Calculated properties

Q: What does r2SCAN+rVV10 give for the hexagonal Ru(10-10)/hexagonal AlN(10-10) interface, lattice match 2 (remark: this method failed a lab check: work of separation)?
A: The work of separation (WoS) is 2.87 J/m2.

Q: What does r2SCAN+rVV10 give for the cubic LaS(100)/rock-salt ErAs(100) interface?
A: The work of separation (WoS) is 1.79 J/m2, the minimum atom–atom distance between film and substrate is 2.89 angstrom and the Φ(film) − Φ(substrate) is -2.02 eV.